Computed values

Within DFT-PBEsol, Cl6 Ge1 Sc1 Tl1 (space group P312) is found to have a lowest zone-centre optic mode frequency (negative when imaginary) of 23.06 cm^-1, an average high-frequency dielectric constant of 3.961, a long-wavelength refractive index n$_∞$ averaged over polarisation directions of 1.990 and an optical anisotropy Δn (n$_e$ − n$_o$) of -0.157.